Calculated properties

With r²SCAN+rVV10, we obtain for wurtzite GaN with Li on 12.5% of the cation sites and Hf on 25% of the cation sites (stress-free, one quasi-random Ga30Hf12Li6N48 cell, uniform polarization reversal through the layered hexagonal structure) (remark: this method missed its lab check; real films switch at far lower fields) a forward intrinsic coercive field (maximum-slope estimate from the switching path) of 13.5 MV/cm and an intrinsic Ec from the steepest slope of the path (backward) of 14.6 MV/cm.

Calculations on Fe4 adsorbed on single-layer 1T-HfS2 (most stable structure that is 3D or stands on the surface) with r²SCAN+rVV10 yield a min. d(Fe–Fe), intracluster of 2.29 Å, a shortest interatomic distance to S in the surface of 2.24 Å, a net Bader charge of the cluster of 1.52 e, a net spin magnetization of the cluster by Hirshfeld partitioning of 11.6 μ_B and an adhesion energy of the cluster to the support, without cluster relaxation energy (positive = attractive) of 5.69 eV.

With hybrid DFT (HSE06), we obtain for nitrogen substituting for oxygen neighboring chlorine substituting for oxygen in baddeleyite (zirconium oxide) (charge +3, spin 1/2, on the O site with 3 Zr at a mean 2.09 Å and the O site with 3 Zr at a mean 2.09 Å, about C1 symmetry, nucleus: Cl with 4 Zr at 2.45 to 2.97 Å and 3 O at 2.62 to 2.80 Å, part of the defect, 2.99 Å from the atom with the most spin) (remark: the isotropic part lacks core polarization; in a test radical the isotropic part was over 25% off the all-electron value) a ³⁵Cl isotropic HFCC of 4.07 MHz and an anisotropic ³⁵Cl hyperfine parameter b (A∥ = a + 2b) of 1.26 MHz.

Calculations on the reaction Al(N(CH3)2)3* → Al(N(CH3)2)2* + N(CH3)2* on Al-terminated RuAl(100) precovered with 5.0 Cl per nm² (1.61 nm² cell) with r²SCAN+rVV10//rev-vdW-DF2 (remark: the same calculation in rev-vdW-DF2 missed its lab check on clean surfaces' barriers; the layer rearranges into a higher form than its reference, and a lower one may exist) yield a forward barrier Ea,fwd, referenced to the adsorbed reactant of 1.66 eV.